## BiI$_{3}$Zn$_{3}$ (Pm, #6)
DFT-PBEsol results
volume per atom: 34.5 Å³/atom

## Mg4Y5Zn (P4/mmm)
TM results
remark: doubtful: it includes the strain energy of another functional's geometry
enthalpy of formation: -0.16 eV atom⁻¹

## Bi$_{2}$KRbSr$_{2}$ (P4mm, #99)
PBEsol0 results
theoretical energy gap: 1.68 eV

## Zr3Ti3Sn2 (Pm)
DFT (r2SCAN) results
theoretical energy gap: 0.00 eV

## CrNi$_{5}$ (P4/mmm, #123), (110) face, film thickness 6.9 Å
DFT-PBEsol results
remark: doubtful
density of electronic states g(E) within roughly 0.2 eV on either side of the Fermi level: 1.630 states/eV per atom
near-E$_{F}$ spin polarization: -53.51 %
maximum spin magnetic moment on a single atom: 1.652 μ_B

## CoRuTaZn (F$\bar{4}$3m, #216)
SevenNet-0 (machine-learned potential) results
longitudinal wave velocity of the polycrystalline aggregate: 4.606 km s⁻¹
polycrystalline transverse sound velocity: 1.780 km s⁻¹
elastic Debye temperature θ$_{D}$: 249.1 K

## ZrSe2I2 (C2/m)
SCAN+rVV10 results
harmonic average of the effective mass of holes over crystal directions: 1.833 m0

## Al$_{5}$Co$_{4}$V (P4/mmm, #123), (110) face, film thickness 7.9 Å
SCAN+rVV10 results
remark: doubtful: it includes the strain energy of another functional's geometry
surface energy per unit area: 2.68 J m-2